At the r²SCAN+rVV10 level, CdCl2·H2O (Cmcm) shows a m_h* along a of 1.6 m₀, a m*_h,b of 2.6 m₀ and an effective mass of holes in the c direction of 3.3 m₀. At the DFT-r2SCAN level, Ag6Ga (R-3) shows a formation energy of 0.0 eV atom⁻¹. According to r²SCAN+rVV10, SrGe3Se4 (Pm) has a mean Bader atomic volume of strontium of 18.4 Å³, a mean Bader atomic volume of germanium of 20.1 Å³ and a mean Bader atomic volume of selenium of 29.6 Å³. At the DFT-r2SCAN level, Ti3Ir4In (P4/mmm) shows a plasma energy of 4.17 eV, an rms Fermi velocity ⟨v_F²⟩^(1/2) of 4.69 ×10⁵ m/s, a ρλ of 14.0 ×10⁻¹⁶ Ω m², a minimum unscreened plasma frequency of 2.85 eV, a Drude plasma energy (maximum over directions) of 6.00 eV and a ρλ along the most favorable axis of 7.47 ×10⁻¹⁶ Ω m². At the DFT-r2SCAN level, ScFeAl (Imma) shows an interband imaginary permittivity ε″ at 0.5 eV of 59, an interband imaginary permittivity ε″ at 0.75 eV of 45, an interband imaginary permittivity ε″ at 1 eV of 33, an interband imaginary permittivity ε″ at 1.25 eV of 25, an interband imaginary permittivity ε″ at 1.5 eV of 21 and an interband imaginary permittivity ε″ at 2 eV of 16. According to DFT-r2SCAN, SmMoO4Br (P-1) has a minimum molybdenum–oxygen bond distance d_min of 1.74 Å, a minimum samarium–oxygen bond distance d_min of 2.35 Å and a minimum samarium–bromine bond distance d_min of 2.93 Å. At the r²SCAN shifted to the HSE06 gap level, BaGeTeO6 (P-31c) shows a n(0) of 1.79, an optical dielectric constant of 3.20, a 589 nm refractive index of 1.81, a zero-frequency electronic birefringence Δn(0) of 0.023, an optical anisotropy Δn (589 nm) of 0.025 and a V-number of 49. At the DFT-r2SCAN level, La3Co7Pd2 (R-3m) shows a resistivity × MFP, worst axis of 163 ×10⁻¹⁶ Ω m² and a current spin polarization of 8 %. At the r²SCAN+U level, Rb2AgCoO4 (Amm2) shows an electron effective mass of 1.10 m₀. According to DFT-r2SCAN, La2Zn2Sn (P4/mbm) has a Sn 5s orbital occupancy per atom of 1.5, an E_F-referenced center of mass of the occupied Sn 5s partial DOS of -7.50 eV, a Sn 5p orbital occupancy per atom of 3.3 and an E_F-referenced center of mass of the occupied Sn 5p partial DOS of -2.27 eV. According to r²SCAN+rVV10, RbKHgCl4 (P2_1/m) has a formation energy of -1.7 eV atom⁻¹. According to DFT-r2SCAN, HfCo4Ag (F-43m) has a fractional change in magnetic moment per fractional change in volume of 0.92 and a bulk modulus of 175 GPa. According to DFT-r2SCAN, Pd5Pt2Cu5 (C2/m) has a minimum palladium–copper bond distance d_min of 2.62 Å, a minimum Pd–Pd interatomic distance of 2.65 Å and a minimum platinum–copper bond distance d_min of 2.65 Å. At the r²SCAN+rVV10 level, Sr2LaZn2As4 (C2/m) shows an interband imaginary permittivity ε″ at 3 eV of 13 and an interband imaginary permittivity ε″ at 5 eV of 9.3. At the DFT-r2SCAN level, Sr4GaSn3 (Pmm2) shows an unscreened intraband plasma energy of 2.09 eV, a minimum principal-axis bare plasma energy ħω_p,min of 0.61 eV, a lowest plasmon energy of 11.04 eV, a solar absorptance of an opaque sample of 58 %, a fraction of daylight transmitted by a 10-nm-thick film of 27 % and a hyperbolic bandwidth of 0.43 eV. According to DFT-r2SCAN, Cr2Zn2Al7 (C2/m) has a volume of 15 Å³/atom. At the DFT-HSE06 level, C5H4O4N2 (P2_1) shows a computed electronic band gap of 2.8 eV. According to r²SCAN+rVV10, Ba3ZnO (Pm-3m) has a minimum barium–oxygen bond distance d_min of 2.71 Å and a minimum barium–zinc bond distance d_min of 3.84 Å. According to r²SCAN+U, LiGaVO4 (C2/m) has a computed electronic band gap of 1.0 eV. At the r²SCAN+U+rVV10 shifted to the HSE06 gap level, MnScInBr6 (P312) shows a lowest photon energy with direct absorption coefficient α_dir ≥ 1 μm⁻¹ of 3.18 eV, a computed absorption onset relative to the band gap of 0.20 eV, a lowest photon energy with direct absorption coefficient α_dir ≥ 10 μm⁻¹ of 3.29 eV, an optical absorption coefficient for vertical transitions at a wavelength of 589 nm of 0.00 per μm and an ideal solar cell efficiency for a 0.5 μm thick absorber with direct absorption only of 2.8 %. According to DFT-r2SCAN, Mg8In2Ga (C2/m) has an elastic tensor component C11 of 74.4 GPa, an elastic tensor component C12 of 29.8 GPa, an elastic tensor component C13 of 31.7 GPa, an elastic tensor component C22 of 74.7 GPa, an elastic tensor component C23 of 30.4 GPa and an elastic tensor component C33 of 69.5 GPa. At the r²SCAN+U level, HgIn2NpCl6 (R3) shows a saturation magnetisation μ_0M_s of 0.095 T. According to DFT-r2SCAN, Ca3Ni6RuB2 (R-3m) has a minimum nickel–boron bond distance d_min of 2.01 Å, a minimum nickel–ruthenium bond distance d_min of 2.64 Å, a minimum calcium–nickel bond distance d_min of 2.90 Å and a minimum calcium–ruthenium bond distance d_min of 2.98 Å. At the DFT-r2SCAN level, La2Pd4Pt2Ge (I4/mmm) shows a mean ε2 over 800–2500 nm (interband only, no Drude term) of 40. At the DFT-r2SCAN level, HfTi2Ni3PdAs4 (Pm) shows a Pd 4d orbital occupancy per atom of 9.1, an E_F-referenced center of mass of the occupied Pd 4d partial DOS of -4.26 eV, an As 4s orbital occupancy per atom of 1.6, an E_F-referenced center of mass of the occupied As 4s partial DOS of -12.23 eV, an As 4p orbital occupancy per atom of 3.8 and an E_F-referenced center of mass of the occupied As 4p partial DOS of -4.43 eV. At the DFT-r2SCAN level, PrRh3B2 (P6/mmm) shows a mean Bader atomic volume of praseodymium of 17.6 Å³, a mean Bader atomic volume of rhodium of 15.8 Å³ and a mean Bader atomic volume of boron of 8.1 Å³. At the DFT-r2SCAN level, La4CoIr (Cmmm) shows a resistivity × MFP, worst axis of 29.2 ×10⁻¹⁶ Ω m². At the DFT-r2SCAN level, Ti5NiPd4 (P4/mmm) shows a real part of the dielectric constant at a wavelength of 633 nm of -3.7 and an Im(ε) at 633 nm of 15. At the DFT-r2SCAN level, Y5Zn (P4/mmm) shows a shear modulus G of 27.5 GPa, a modulus of elasticity of 68.5 GPa, a Poisson's ratio ν of 0.24, a ρ_calc of 4.72 g/cm³, a bulk modulus of 44.7 GPa and an A_U of 0.86. According to DFT-r2SCAN, Ni9CuSb2 (P4/mmm) has a shear modulus G of 85.2 GPa, a modulus of elasticity of 222 GPa, a Poisson's ratio ν of 0.31, a ρ_calc of 9.67 g/cm³, a bulk modulus of 190 GPa and an A_U of 0.32. According to DFT-r2SCAN, Ca3Rh4Sn2 (C2/m) has an absorption cross section per unit volume of a small sphere in water from 400 to 700 nm of 19 μm²/μm³ and an absorption cross section per unit volume of a small sphere in water from 700 to 1350 nm of 5.7 μm²/μm³. At the DFT-r2SCAN level, Rb2PrGdO4 (P-3m1) shows a m_e* (∥ ab) of 0.69 m₀ and an electron effective mass along [001] of 1.3 m₀.